Simulation summary

Task: estimate the BLYP result for a Li atom occupying an Ir lattice site (Li_Ir) in rutile iridium oxide (substituted fraction x = 1/8).
Answer: DOS near EF (about ±0.4 eV) 0.485 states/eV per atom

Task: estimate the r2SCAN meta-GGA result for Cu substituting for Ni (site 2 of 3) in Y2Ni4ZnGe3 [C222] (1 in 12).
Answer: DOS near EF (about ±0.4 eV) 0.596 states/eV per atom

Task: estimate the HSE06 hybrid DFT result for a Li atom occupying a Mg lattice site (Li_Mg) (12-fold site) in Mg2Rh [No. 189] (substituted fraction x = 1/18).
Answer: DOS near EF (about ±0.4 eV) 0.260 states/eV per atom

Q: What does DFT (PBEsol) give for a neutral Yb vacancy in Ba2YbReO6 [Fm-3m] (40-atom cell)?
A: The DOS near EF (about ±0.4 eV) is 0.859 states/eV per atom.

Task: estimate the optB88-vdW result for a Ti atom occupying a Pt lattice site (Ti_Pt) in Pt2Al3 [No. 164] (substituted fraction x = 1/18).
Answer: DOS near EF (about ±0.4 eV) 0.289 states/eV per atom

Task: estimate the HSE03 result for a neutral Se-on-Ga antisite in Y4GaTeSe2 [P2/m] (32-atom cell).
Answer: DOS near EF (about ±0.4 eV) 0.324 states/eV per atom

Q: What does DFT (PBEsol) give for a neutral Pd-on-Au antisite (Pd_Au) in Sc4RhPd2Au [No. 166] (cell size N_atoms = 32)?
A: The DOS near EF (about ±0.4 eV) is 0.665 states/eV per atom.

Task: estimate the HSE06 hybrid DFT result for Y5Ge3O [P63/mcm].
Answer: DOS near EF (about ±0.4 eV) 0.324 states/eV per atom

Task: estimate the HSE06 hybrid DFT result for a neutral Y vacancy (V_Y) (site 2 of 3) in Y4As3Te [No. 47] (cell size N_atoms = 32).
Answer: DOS near EF (about ±0.4 eV) 0.117 states/eV per atom

Q: What does r2SCAN-L give for Ca4Ir2Rh2AlGa [No. 5]?
A: The DOS near EF (about ±0.4 eV) is 0.466 states/eV per atom.

Task: estimate the r2SCAN meta-GGA result for Ta substituting for Mo in MgScMoO4 [Imma] (12.5% Ta) (remark: doubtful: the cells may differ in a second way, such as a distortion that only some of them made, so their differences needn't come from the stated change).
Answer: DOS near EF (about ±0.4 eV) 0.343 states/eV per atom

Task: estimate the mTASK result for Sr5InAl8 [No. 166].
Answer: DOS near EF (about ±0.4 eV) 0.341 states/eV per atom

Task: estimate the DFT (PBEsol) result for In3AlN3P [No. 156].
Answer: DOS near EF (about ±0.4 eV) 0.094 states/eV per atom

Task: estimate the DFT-LDA result for Ba2IrO4 [I4/mmm].
Answer: DOS near EF (about ±0.4 eV) 0.482 states/eV per atom

Task: estimate the SG4 result for a neutral Nb-on-Mo antisite (Nb_Mo) in NbW5Mo2 [No. 139] (cell size N_atoms = 32).
Answer: DOS near EF (about ±0.4 eV) 0.441 states/eV per atom

Task: estimate the HSE06 hybrid DFT result for an Au atom occupying a Pt lattice site (Au_Pt) (next to 8 Pt and 4 Sc) in ScPt5Pd2 [No. 12] (substituted fraction x = 1/20).
Answer: DOS near EF (about ±0.4 eV) 0.676 states/eV per atom

Task: estimate the r2SCAN meta-GGA result for a Ga atom occupying a Ge lattice site (Ga_Ge) in BaMg2Zn2Ge2 [No. 166] (substituted fraction x = 1/8) (remark: doubtful).
Answer: DOS near EF (about ±0.4 eV) 0.241 states/eV per atom

Q: What does OFR2 give for Fe3Al2Si [No. 164]?
A: The DOS near EF (about ±0.4 eV) is 0.880 states/eV per atom, the DOS spin polarization near EF is -37.54 % and the maximum spin magnetic moment on a single atom is 0.396 μ_B.

Q: What does DFT (PBEsol) give for an In atom occupying an Al lattice site (In_Al) (site 2 of 2) in Al4Zr2C5 [No. 166] (with 8.33% indium)?
A: The DOS near EF (about ±0.4 eV) is 0.172 states/eV per atom.

Task: estimate the vdW-DF-cx result for a Ta atom occupying a Ti lattice site (Ta_Ti) in Ti2Rh [No. 139] (substituted fraction x = 1/18).
Answer: DOS near EF (about ±0.4 eV) 0.638 states/eV per atom

Task: estimate the DFT (PBEsol) result for a neutral Ru vacancy (V_Ru) in Mo2CrRuN4 [No. 156] (cell size N_atoms = 32).
Answer: DOS near EF (about ±0.4 eV) 0.504 states/eV per atom

Task: estimate the DFT (PBEsol) result for a neutral Cr vacancy (V_Cr) in InCr4NiSe8 [No. 216] (cell size N_atoms = 28) (remark: doubtful).
Answer: DOS near EF (about ±0.4 eV) 0.453 states/eV per atom, DOS spin polarization near EF 57.13 %, net μ_spin per cell 16.18 μ_B and maximum spin magnetic moment on a single atom 2.814 μ_B

Task: estimate the HISS result for Au substituting for Ta (site 2 of 2) in 4Hb-TaSe2 [P63/mmc] (1 in 12).
Answer: DOS near EF (about ±0.4 eV) 0.413 states/eV per atom

Q: What does vdW-DF3-opt2 give for a neutral Ni vacancy (V_Ni) in Hf2NiAl3 [No. 166] (cell size N_atoms = 24)?
A: The DOS near EF (about ±0.4 eV) is 0.840 states/eV per atom.